1. dmbd adsorbed on Al-terminated RuAl(100), dmbd: 2,3-dimethylbutadiene: rev-vdW-DF2 change in zero-point energy upon adsorption -0.02 eV, net charge of the adsorbed species by Bader analysis -1.54 e, change in work function due to adsorption of one adsorbate per 1.07 nm² 0.10 eV, ω_max of the adsorbate (harmonic) 2998 cm⁻¹
2. Al(C2H5)2I adspecies on the Al termination of Al3Ta(110): rev-vdW-DF2 (remark: some starts fell apart, so it may be short-lived) change in zero-point energy upon adsorption 0 eV, net charge of the adsorbed species by Bader analysis -0.87 e, change in work function due to adsorption of one adsorbate per 1.4 nm² 0.06 eV, ω_max of the adsorbate (harmonic) 2997 cm⁻¹
3. SiBr3I adspecies on the Si termination of TaSi2(10-12): rev-vdW-DF2 change in zero-point energy upon adsorption 0.01 eV, net charge of the adsorbed species by Bader analysis -0.11 e, change in work function due to adsorption of one adsorbate per 1.53 nm² -0.24 eV, ω_max of the adsorbate (harmonic) 452 cm⁻¹
4. Al-terminated γ-TiAl(110) slab with an adsorbed iodine atom: rev-vdW-DF2 change in zero-point energy upon adsorption 0.01 eV, net charge of the adsorbed species by Bader analysis -0.71 e, change in work function due to adsorption of one adsorbate per 1.37 nm² 0.19 eV, ω_max of the adsorbate (harmonic) 100 cm⁻¹
5. I atom adsorbed on the W(110) surface: rev-vdW-DF2 change in zero-point energy upon adsorption 0.02 eV, net charge of the adsorbed species by Bader analysis -0.35 e, change in work function due to adsorption of one adsorbate per 1.14 nm² -0.31 eV, ω_max of the adsorbate (harmonic) 125 cm⁻¹
6. surface-bound Pt(CH3)2(CO)2 on PtSi (011) in the b < a < c axis setting, Si-terminated: rev-vdW-DF2 change in zero-point energy upon adsorption -0.01 eV, net charge of the adsorbed species by Bader analysis -0.89 e, change in work function due to adsorption of one adsorbate per 1.58 nm² -0.05 eV, ω_max of the adsorbate (harmonic) 3048 cm⁻¹
7. Al/Rh-terminated RhAl(110) with adsorbed Al(CH3)2Cl: rev-vdW-DF2 change in zero-point energy upon adsorption 0.03 eV, net charge of the adsorbed species by Bader analysis 0.17 e, change in work function due to adsorption of one adsorbate per 1.01 nm² -0.12 eV, ω_max of the adsorbate (harmonic) 3015 cm⁻¹
8. CH3OH adsorbed on Ni(111): rev-vdW-DF2 change in zero-point energy upon adsorption 0.04 eV, net charge of the adsorbed species by Bader analysis 0.02 e, change in work function due to adsorption of one adsorbate per 0.85 nm² -0.93 eV, ω_max of the adsorbate (harmonic) 3556 cm⁻¹
9. Co(0001) with adsorbed CH3CH(CH3)OH: rev-vdW-DF2 change in zero-point energy upon adsorption 0.02 eV, net charge of the adsorbed species by Bader analysis -0.01 e, change in work function due to adsorption of one adsorbate per 0.85 nm² -1.07 eV, ω_max of the adsorbate (harmonic) 3523 cm⁻¹
10. Hacac adsorbed on Ru/Si-terminated CsCl-type RuSi(110), Hacac: acetylacetone (enol): rev-vdW-DF2 change in zero-point energy upon adsorption 0.03 eV, net charge of the adsorbed species by Bader analysis -0.81 e, change in work function due to adsorption of one adsorbate per 0.97 nm² -0.68 eV, ω_max of the adsorbate (harmonic) 3042 cm⁻¹
11. SiH4 adsorbed on the Si-terminated (10-11) surface of hexagonal MoSi2: rev-vdW-DF2 change in zero-point energy upon adsorption 0.02 eV, net charge of the adsorbed species by Bader analysis -0.02 e, change in work function due to adsorption of one adsorbate per 1.07 nm² -0.07 eV, ω_max of the adsorbate (harmonic) 2178 cm⁻¹
12. Si(CH3)3(N(C(CH3)(NCH3))(CH3)) adsorbate on a Ru(0001) slab: rev-vdW-DF2 change in zero-point energy upon adsorption -0.02 eV, net charge of the adsorbed species by Bader analysis -0.43 e, change in work function due to adsorption of one adsorbate per 1.59 nm² -1.13 eV, ω_max of the adsorbate (harmonic) 3037 cm⁻¹